Calculated properties

compound & system & theory & remark & result \\
\hline
Ru(0001) with a quarter monolayer of N & - & r²SCAN+rVV10 & the slab's magnetism may be an artefact; the added element's arrangement is assumed & work function φ 5.40 eV \\
elementary step SiClI₃* + * → SiI₃* + Cl* on tetragonal WSi₂(112) with Si termination & - & optB88-vdW//rev-vdW-DF2 & the same calculation in rev-vdW-DF2 missed its lab check & transition-state energy referenced to the vapour-phase reactant -0.94 eV \\
a-InGaZnO₄ (cooled at 3 K/ps) with interstitial H & 168-atom model no. 4 & r2SCAN & a learned potential made the glass; the activation energy is too high, to judge by measurements & percolation threshold energy for long-range hopping above the most stable site, charge state +1 1.23 eV \\
polar Pca2₁ HfO₂ containing Dy on 6.25% of cation sites together with compensating O-site vacancies on 1.56% of O sites & zero external stress, one special quasi-random Hf₃₀Dy₂O₆₃ cell, domain-wall-free switching with interchange of the spacer and polar layers & r²SCAN+rVV10 & another path to the same state is lower; 4f levels left out & volume per cation at the transition state 35.59 Å3; calculated energy gap (at the transition state) 3.96 eV \\